Simulation summary

Li6Be3(BO3)4 [P-1] by r2SCAN -> magnetic moment 0.0 Bohr magnetons per atom
In7Sb24BS48 [Cm, No. 8] by HSE06+D3 -> magnetic moment 0.0 Bohr magnetons per atom
Ti3ReRh2 [P4/mmm, No. 123] by r2SCAN -> magnetic moment 0.0 Bohr magnetons per atom
LiNb15N16 [Fmm2, No. 42] by r2SCAN -> magnetic moment 0.0 Bohr magnetons per atom
SrMg4Sn2 [P42/mnm, No. 136] by r2SCAN -> magnetic moment 0.0 Bohr magnetons per atom
Cu7Cr8SnO32 [P-1, No. 2] by r²SCAN+U -> magnetic moment 0.1 Bohr magnetons per atom
La4SnI5 [C2/m, No. 12] by r²SCAN+rVV10 -> magnetic moment 0.0 Bohr magnetons per atom
Cu2Au2Zn7 [C2/m, No. 12] by r2SCAN -> magnetic moment 0.0 Bohr magnetons per atom
ScNiGe [Pnma] by r2SCAN -> magnetic moment 0.0 Bohr magnetons per atom
Mg15BeTe8S8 [C2, No. 5] by HSEsol -> magnetic moment 0.0 Bohr magnetons per atom
LaIn2Bi [P4/mmm] by PBEsol -> magnetic moment 0.0 Bohr magnetons per atom
PrZrO2N [P21/c, No. 14] by r2SCAN (remark: 4f moments left out) -> magnetic moment 0.0 Bohr magnetons per atom
Zn2VN3 [Cmc21, No. 36] by HSE06 -> magnetic moment 0.0 Bohr magnetons per atom
PrVO4 [I41/amd] by r²SCAN+rVV10 (remark: 4f moments left out) -> magnetic moment 0.0 Bohr magnetons per atom
ZnP2 [P41212] by r2SCAN -> magnetic moment 0.0 Bohr magnetons per atom
zinc(II) sulfate (ZnSO4) [I-4, No. 82] by r²SCAN+rVV10 -> magnetic moment 0.0 Bohr magnetons per atom
SrHfO3 [Pnma] by r2SCAN -> magnetic moment 0.0 Bohr magnetons per atom
TiGe2O6 [C2/c, No. 15] by HSE06 -> magnetic moment 0.0 Bohr magnetons per atom
Zn16Se15Br [Cm, No. 8] by r²SCANh -> magnetic moment 0.0 Bohr magnetons per atom
K4Na4W7MoO24 [P4mm, No. 99] by r²SCAN+rVV10 (remark: the magnetic order is undecided) -> magnetic moment 0.0 Bohr magnetons per atom
ordered Hf0.25Ti0.75N [Pm-3m, No. 221] by r²SCAN-L -> magnetic moment 0.0 Bohr magnetons per atom
Ca8Mg8GeO4(AsO4)7F8 [C2] by r²SCANh (remark: the magnetic order is undecided) -> magnetic moment 0.0 Bohr magnetons per atom
pyrite-type SnO2 [Pa-3] by r²SCANh -> magnetic moment 0.0 Bohr magnetons per atom
CaTiAs2 [R-3m, No. 166] by r2SCAN -> magnetic moment 0.0 Bohr magnetons per atom
Cu2In2SeS3 [C2] by r2SCAN -> magnetic moment 0.0 Bohr magnetons per atom
CsZnP [P63/mmc, No. 194] by r2SCAN -> magnetic moment 0.0 Bohr magnetons per atom
Ta2Mn3Ir [P63/mmc] by r2SCAN -> magnetic moment 0.0 Bohr magnetons per atom
MoCr2C [Cmcm] by r2SCAN -> magnetic moment 0.0 Bohr magnetons per atom
CuRhS4 [P21/c, No. 14] by r2SCAN -> magnetic moment 0.0 Bohr magnetons per atom
K2ThO3 [C2/c] by r²SCAN+rVV10 -> magnetic moment 0.0 Bohr magnetons per atom
Dy3Hg4Cd [P4/mmm, No. 123] by r²SCAN+rVV10 (remark: 4f moments left out) -> magnetic moment 0.0 Bohr magnetons per atom
Sc7TaB24O48 [P1, No. 1] by r2SCAN (remark: the magnetic order is undecided) -> magnetic moment 0.0 Bohr magnetons per atom